gaseous TaH3⁻ (quartet, anion of: tantalum trihydride) was studied in r²SCAN-D4//ωB97X-D3(BJ) (remark: the doublet is spin-contaminated, so the true gap may differ much), where its E_elec(S = 1/2) − E_elec(S = 3/2) equals 0.38 eV.

Interstitial S (S_i) in IGZO (InGaZnO4) in P2/m (ordered cation arrangement, most stable configuration along its hopping path) was studied in DFT (PBEsol) (remark: a rival form or path lies close; not checked against measurements), where its minimum principal component of the elastic dipole tensor, charge state +2, Fermi level at the valence band maximum (positive for expansion) equals 15.5 eV, its intermediate principal value of the elastic dipole tensor (positive = expansive) for charge state +2, Fermi level at the VBM equals 21.8 eV and its elastic dipole tensor, max. principal value (q = +2, E_F at VBM, > 0 for expansion) equals 29.6 eV.

Within PBEsol on HSE06 geometries, the model's only O atom bonded to two Hf, one Ga and one Zn in the amorphous HfO2 in a stack of a-HfO2/a-InGaZn4O7 stack (remark: atoms' shifts narrowly missed their lab check; one small model of the interface; includes this model's interface dipole) is found to have an O 1s binding energy shift without final-state screening, with zero at the mean line inside the amorphous InGaZn4O7 film of -0.74 eV.

Within a collision-limit estimate on PBE0-D3(BJ), the gas-phase reaction ZnH(NH2) → ZnH + NH2 (remark: not checked against measurements) is found to have a log₁₀ of the upper-bound high-pressure-limit rate coefficient in s⁻¹ at 200 °C of -20.6, a log₁₀ of the upper-bound high-pressure-limit rate coefficient in s⁻¹ at 300 °C of -14.0 and a log₁₀ of the upper-bound high-pressure-limit rate coefficient in s⁻¹ at 400 °C of -9.4.

In on Ga's site next to a vacancy of N in wurtzite GaN in P63mc (net spin 1 μB at charge +2 and 0 μB at charge +1) was studied in HISS, where its mass-weighted lattice relaxation ΔQ between the +2 and +1 charge states equals 3.53 amu^½ Å and its peak atomic displacement for the +2/+1 charge-state pair equals 0.21 Å.

CaNiN in P42/mmc (r2SCAN structure) was studied in DFT (PBEsol), where its a-axis ρ₀λ figure of merit in the constant-mean-free-path approximation equals 9.56 ×10⁻¹⁶ Ω m², its c-axis ρ₀λ figure of merit in the constant-mean-free-path approximation equals 278 ×10⁻¹⁶ Ω m² and its resistivity-mean free path product ρλ in the constant-λ approximation (from the orientationally averaged conductivity) equals 14.1 ×10⁻¹⁶ Ω m².

Within PBEsol + Boltzmann transport with a constant mean free path, Al8Mo3 in C2/m (r2SCAN structure, axes b < a < c) (remark: not checked against measurements; its Fermi surface is small, so slight doping could change this greatly; it has a gap, or nearly one, in some functional, so may be no metal) is found to have a transverse Lorentz-force magnetoresistance Δρ/ρ (mean over three axes, B × MFP = 100 T nm) of 3.8 %, a transverse Lorentz-force magnetoresistance Δρ/ρ (mean over three axes, B × MFP = 1000 T nm) of 170 %, a three-axis-averaged longitudinal orbital magnetoresistance at Bλ = 100 T·nm of 0.64 % and a three-axis-averaged longitudinal orbital magnetoresistance at Bλ = 1000 T·nm of 5.8 %.

Anti-site disordering in titanium trialuminide (Al3Ti) in I4/mmm (D0₂₂ structure, long-range order parameter S = 0.50, with 1 for perfect order and 0 for a random alloy) was studied in r²SCAN on PBEsol geometries (remark: a cell changed shape, which a film might not allow), where its Fermi-level DOS per atom equals 0.51 states/(eV atom) and its ΔE per atom with respect to the ideal crystal equals 0.176 eV per atom.